First-principles data

bare wz-ZnO(101̄0) surface, reaction ZnEt2 → ZnEt* + Et* (dissociative adsorption), periodic surface cell, 1.34 nm² | r2SCAN+rVV10 | Zn-O bond length of the newly formed bond in the product: 2.14 angstrom | C-Zn bond length of the newly formed bond in the product: 2.00 angstrom